formula	symmetry	method	E_form [eV/atom]	experiment
NiSbTi	F-43m	DFT (r2SCAN)	-0.56	-
Be4GaAsTe4	Pmn21	r²SCAN+rVV10	-0.45	-
H5Na3Ni	Cmcm	DFT (r2SCAN)	-0.25	-
Ta9Th	P4/nmm	DFT (r2SCAN)	0.05	-
Li2AuGe	F-43m	DFT (PBE)	-0.49	-
LaN2	I4/mcm	DFT (PBE)	-0.41	-
Nb4STaTe3	Cm	r²SCAN+rVV10	-0.54	-
HfLuPt2	Pmmn	r²SCAN+rVV10	-1.26	-
Ba2MgO6Po	Fm-3m	r²SCAN+rVV10	-2.37	-
KSbZn	P63/mmc	DFT (PBE)	-0.41	-
InO5Ra2Sc	Ima2	DFT (r2SCAN)	-2.76	-
EuFSi	R-3m	DFT (r2SCAN)	-2.26	-
lanthanum (La)	P6/mmm	DFT (PBE)	0.03	-
vacancy-ordered double perovskite rubidium hexachlorotellurate	Fm-3m	r²SCAN+rVV10	-1.56	formation enthalpy = -1237 kJ/mol (single crystal, 298 K)
InMg2NbO6	R3	DFT (r2SCAN)	-2.69	-
BaCeN2	P63/mmc	DFT (r2SCAN)	-1.28	-
sodium hexafluorostannate (Na2SnF6)	P42/mnm	DFT (r2SCAN)	-2.94	-
BaMg2Bi2	P-3m1	r²SCAN+rVV10	-0.79	-
titanium tetrafluoride (TiF4)	I4/mmm	DFT (r2SCAN)	-3.59	TiF4 (amorphous): formation enthalpy = -1649.3 kJ/mol, or -3.4188 eV/atom (298 K)
half-Heusler titanium nickel tin	F-43m	DFT (r2SCAN)	-0.58	-
titanium nitride fluoride (TiNF)	I41md	r²SCAN+D4	-2.40	-
MgBe2N2	P-3m1	HSE06+D3	-1.25	-
AlLi3S4Sr	I222	r²SCAN+rVV10	-1.63	-
CuLaSb2	P4/nmm	DFT (r2SCAN)	-0.83	-
Ga2LaPd	Cmcm	DFT (r2SCAN)	-0.80	-
Al2CuNi	P4/mmm	DFT (r2SCAN)	-0.47	-
BaY4In5	P4/mmm	DFT (PBE)	-0.48	-
Nb4NiP	P4/mcc	DFT (r2SCAN)	-0.50	-
Ba2CuFeO5	P4/mmm	r²SCAN+U	-2.08	-
B2PtRh4Sc2Te	P4/mbm	DFT (PBEsol)	-0.73	-
CdF4Nd4S5	P4/nmm	DFT (r2SCAN)	-2.90	-
2H-strontium cobaltite	-	r²SCAN+U	-1.93	-